DFT results

compound, symmetry, system, method, remark, isotropic component of the ¹⁷⁷Hf hyperfine tensor [MHz], axial part (A∥ − A_iso)/2 of the ¹⁷⁷Hf hyperfine tensor [MHz]
monoclinic HfO2, P21/c, "interstitial B, charge +2, spin 1/2, about C1 symmetry, nucleus: Hf with 7 O at 2.01 to 2.32 Å, 4.5 Å from the atom with the most spin", HSE06, this charge is never the stable one; the isotropic part lacks core polarization, 24.9, 1.07